With harmonic transition-state theory on r2SCAN+rVV10//rev-vdW-DF2, we obtain for BH2OC(CH3)(CHC(CH3)(O))* → BHOC(CH3)(CHC(CH3)(O))* + H* on Ru(0001) (remark: the same calculation in rev-vdW-DF2 missed its lab check on barriers) a log10(k_rev/s⁻¹) at 300 °C, per site at unit coverages of 10.2 and a reactive sticking coefficient at 300 °C (log10) of 0.0.

Calculations on SiH3SiH2* dissociation into SiH3* and SiH2* on Mo(321) with harmonic transition-state theory on RPBE//rev-vdW-DF2 (remark: the barrier may be far too high, as the path may not begin at the reactant's lowest pose) yield a log10(k_rev/s⁻¹) at 300 °C, per site at unit coverages of -3.4.

With harmonic transition-state theory on RPBE//rev-vdW-DF2, we obtain for the dissociation of adsorbed SiBrN(CH3)2 into adsorbed N(CH3)2 and SiBr on the Si-terminated (112) surface of tetragonal MoSi2 (remark: the surface itself rearranges) a log10(k_rev/s⁻¹) at 300 °C, per site at unit coverages of 8.7.

Calculations on Co(CO)3* dissociation into Co(CO)2* and CO* on Co(0001) with harmonic transition-state theory on RPBE//rev-vdW-DF2 (remark: the program warned about an electronic state) yield a log10(k_rev/s⁻¹) at 300 °C, per site at unit coverages of 7.9.